First-principles data

When interstitial germanium in Si1 Ti1 [Pnma] is calculated with PBEsol on r2SCAN geometries (remark: not checked against measurements; it pushes an atom of Si off its site), the solution energy (against bulk Ge) is 4.02 eV.
We ran DFT-r2SCAN on iron at the aluminum position in Al1 N1 Ti2 [P6₃/mmc] (remark: not checked against measurements) and found that its solution energy (against bulk Fe and bulk Al) is 1.34 eV.
We ran DFT-r2SCAN on a-SiOₓ with x = 1.75 and one extra Ir atom (q = -1 e, Fermi level in mid-gap, arithmetic mean over the global-minimum sites of the cells) (remark: not checked against measurements; the glass is a bond-switching model) and found that its solution energy (against bulk Ir) is 2.65 eV and its solution energy (against a free Ir atom) is -4.45 eV.
We ran RPBE on r2SCAN geometries on zirconium at the molybdenum position in Mo1 P1 [P-6m2] (remark: not checked against measurements) and found that its solution energy (against bulk Zr and bulk Mo) is -0.68 eV.
We ran DFT-r2SCAN on gallium at the ruthenium position in Ru1 Si1 [Pm-3m] (chemical-potential range limited by precipitation of the pure elements or by vacancies forming spontaneously, without other compounds as competing phases) (remark: not checked against measurements; may not be converged with the cell's size) and found that its solution energy (Ru-rich, Ga from bulk Ga) is 3.18 eV and its solution energy (Si-rich, Ga from bulk Ga) is 2.91 eV.
When Fe on Nb's site in NbAl3 [I4/mmm] is calculated with optB86b-vdW on r2SCAN geometries (remark: not checked against measurements), the solution energy (against bulk Fe and bulk Nb) is 1.43 eV.
When one N atom captured by the Si monovacancy in Si2 Ti1 [Cmcm] (most stable of the nonequivalent Si vacancy sites, N with 3 Si and 2 Ti neighbors, including vacancy formation, N and Si chemical potentials set by N₂ gas and pure Si) is calculated with RPBE on rescaled r2SCAN geometries (remark: not checked against measurements), the solution energy (without zero-point energy) is 1.63 eV and the solution energy (with zero-point energy from r2SCAN) is 1.67 eV.
When an interstitial Sb in phosphosilicate glass, one P to every eight Si (q = -1 e, Fermi level in mid-gap, arithmetic mean over the global-minimum sites of the cells) is calculated with HSE06 on r2SCAN geometries (remark: not checked against measurements; the glass is a bond-switching model), the solution energy (against a free Sb atom) is 1.81 eV.
When interstitial La in amorphous MgSiO₃ (q = +3 e, Fermi level in mid-gap, arithmetic mean over the global-minimum sites of the cells) is calculated with DFT-r2SCAN (remark: not checked against measurements; a learned potential made the glass), the solution energy (against bulk La) is -4.55 eV and the solution energy (against a free La atom) is -8.47 eV.
When bismuth at the aluminum position in Al1 C1 Ti2 [P6₃/mmc] is calculated with optB86b-vdW on r2SCAN geometries (remark: not checked against measurements), the solution energy (against bulk Bi and bulk Al) is -0.20 eV.
When Ca on Hf's site in HfB2 [P6/mmm] (rich limits set by the pure elements or spontaneous vacancies, ignoring other compounds) is calculated with PBEsol on r2SCAN geometries (remark: not checked against measurements; may not be converged with the cell's size), the solution energy (Hf-rich, Ca from bulk Ca) is 2.56 eV and the solution energy (B-rich, Ca from bulk Ca) is -0.68 eV.
When potassium at the aluminum position in Al2 Pt1 [Fm-3m] (chemical-potential range limited by precipitation of the pure elements or by vacancies forming spontaneously, without other compounds as competing phases) is calculated with optB86b-vdW on r2SCAN geometries (remark: not checked against measurements), the solution energy (Pt-rich, K from bulk K) is 2.19 eV and the solution energy (Al-rich, K from bulk K) is 3.52 eV.
We ran RPBE on r2SCAN geometries on zinc at the aluminum position in Al1 Rh1 [Pm-3m] (chemical-potential range limited by precipitation of the pure elements or by vacancies forming spontaneously, without other compounds as competing phases) (remark: not checked against measurements) and found that its solution energy (Rh-rich, Zn from bulk Zn) is -1.06 eV and its solution energy (Al-rich, Zn from bulk Zn) is 0.52 eV.
We ran DFT-r2SCAN on osmium at the tungsten position in N1 W1 [Pm-3m] (remark: not checked against measurements) and found that its solution energy (against bulk Os and bulk W) is 1.70 eV.
When yttrium at the titanium position in Si3 Ti5 [P6₃/mcm] (lowest of the nonequivalent sites, elemental-reference or zero-vacancy-energy bounds for the rich limits, equilibrium with other compounds disregarded) is calculated with RPBE on r2SCAN geometries (remark: not checked against measurements), the solution energy (Ti-rich, Y from bulk Y) is 0.80 eV and the solution energy (Si-rich, Y from bulk Y) is -0.41 eV.
We ran RPBE on rescaled r2SCAN geometries on interstitial hydrogen in Mo1 Si2 [I4/mmm] (lowest-energy site, H coordinated by 2 Si and 2 Mo, relative to gas-phase H₂) (remark: not checked against measurements) and found that its solution energy (without zero-point energy) is 1.29 eV and its solution energy (with zero-point energy from r2SCAN) is 1.37 eV.
We ran PBEsol on r2SCAN geometries on interstitial Ta in amorphous ZrB₂ (starting positions at the largest voids, after relaxation, mean over sites) (remark: not checked against measurements; a learned potential made the glass) and found that its solution energy (against bulk Ta) is 0.27 eV.
When interstitial germanium in C1 Zr1 [Fm-3m] is calculated with DFT-r2SCAN (remark: not checked against measurements; it pushes an atom of C off its site), the solution energy (against bulk Ge) is 5.71 eV.
We ran PBEsol on r2SCAN geometries on interstitial Ir in amorphous GeSe₂ (q = 0, ensemble mean over amorphous models, lowest-energy site in each) (remark: not checked against measurements; a learned potential made the glass; the guest binds to a flaw of the glass in some cells) and found that its solution energy (against bulk Ir) is -0.44 eV and its solution energy (against a free Ir atom) is -8.81 eV.
When Be on Si's site in WSi2 [I4/mmm] (rich limits set by the pure elements or spontaneous vacancies, ignoring other compounds) is calculated with optB86b-vdW on r2SCAN geometries (remark: not checked against measurements; may not be converged with the cell's size), the solution energy (W-rich, Be from bulk Be) is -0.26 eV and the solution energy (Si-rich, Be from bulk Be) is 0.20 eV.
When substitutional zinc in Ta [Im-3m] is calculated with RPBE on r2SCAN geometries (remark: not checked against measurements), the solution energy (against bulk Zn) is 0.41 eV.
We ran r2SCAN+rVV10 on one He atom in LaAlO₃ (amorphous) (at one cell's lowest site, centred 2.56 Å from the nearest atom of the undisturbed glass, closest contacts He to O 2.62 Å and He to O 2.63 Å) (remark: not checked against measurements; a learned potential made the glass) and found that its solution energy (from the free gas, negative if bound) is 0.12 eV and its zero-point correction to the solution energy is 0.04 eV.
We ran DFT-r2SCAN on F trapped at a vacancy of Si in VSi2 [P6222] (F next to 2 V and 4 Si, including the vacancy's formation, F taken from F2 gas, removed Si referred to the pure element) (remark: not checked against measurements) and found that its solution energy (without zero-point energy) is 0.51 eV and its solution energy (with zero-point energy) is 0.53 eV.
We ran PBEsol on rescaled RPBE geometries on interstitial carbon in Co [P6₃/mmc] (ferromagnetic, lowest-energy site, C coordinated by 6 Co, referenced to CH₄ with H₂ released) (remark: the same calculation in RPBE missed its lab check on heats of solution) and found that its solution energy (without zero-point energy) is 1.95 eV and its solution energy (with zero-point energy from RPBE) is 1.42 eV.
We ran PBEsol on r2SCAN geometries on interstitial Ni in amorphous HfAl₂O₅ (q = -1 e, Fermi level in mid-gap, arithmetic mean over the global-minimum sites of the cells) (remark: not checked against measurements; a learned potential made the glass; the glass settled further in some cells) and found that its solution energy (against bulk Ni) is 3.36 eV and its solution energy (against a free Ni atom) is -2.10 eV.
We ran DFT-r2SCAN on interstitial molybdenum in Pd2 Si1 [P-62m] (remark: not checked against measurements; a lower, disordered structure isn't counted; it pushes an atom of Pd off its site) and found that its solution energy (against bulk Mo) is 2.26 eV.
We ran r2SCAN+rVV10 on rescaled r2SCAN geometries on P trapped at a vacancy of Hf in HfN [Fm-3m] (P next to 1 N, including the vacancy's formation, P taken from PH3 with release of H2, removed Hf referred to the pure element) (remark: not checked against measurements) and found that its solution energy (without zero-point energy) is 5.12 eV and its solution energy (with zero-point energy from r2SCAN) is 4.94 eV.
When nickel at the niobium position in N3 Nb4 [I4/mmm] (lowest of the nonequivalent sites, elemental-reference or zero-vacancy-energy bounds for the rich limits, equilibrium with other compounds disregarded) is calculated with RPBE on r2SCAN geometries (remark: not checked against measurements), the solution energy (Nb-rich, Ni from bulk Ni) is 2.28 eV and the solution energy (N-rich, Ni from bulk Ni) is 0.91 eV.
When the bound vacancy–fluorine pair in V [Im-3m] (F coordinated by 5 V, vacancy formation energy included, F from HF releasing H₂) is calculated with DFT-r2SCAN (remark: not checked against measurements; run without spin, though r2SCAN would give the crystal moments), the solution energy (without zero-point energy) is 1.64 eV and the solution energy (with zero-point energy) is 1.58 eV.
When tantalum at the aluminum position in Al1 Ir1 [Pm-3m] is calculated with RPBE on r2SCAN geometries (remark: not checked against measurements; may not be converged with the cell's size), the solution energy (against bulk Ta and bulk Al) is 1.73 eV.
We ran r2SCAN+rVV10 on rescaled r2SCAN geometries on interstitial C in CoTi [Pm-3m] (most stable site, C next to 2 Co and 4 Ti, C taken from diamond) (remark: not checked against measurements; run without spin, though r2SCAN and PBEsol would make the crystal ferromagnetic) and found that its solution energy (without zero-point energy) is -1.16 eV.
When osmium at the nitrogen position in N1 Nb1 [P-6m2] is calculated with DFT-r2SCAN (remark: not checked against measurements; may not be converged with the cell's size), the solution energy (against bulk Os and N2) is 11.10 eV.